First-principles data

alpha-tellurium dioxide, Mo-for-Te substitution | r2SCAN meta-GGA | Mo–O nearest-neighbour bond length for charge +2: 1.71 angstrom | distance of the Mo atom from the lattice site, charge +2: 0.15 angstrom | Mo–O nearest-neighbour bond length for charge 0: 1.69 angstrom | distance of the Mo atom from the lattice site, charge 0: 0.24 angstrom | Mo–O nearest-neighbour bond length for charge -1: 1.72 angstrom | distance of the Mo atom from the lattice site, charge -1: 0.12 angstrom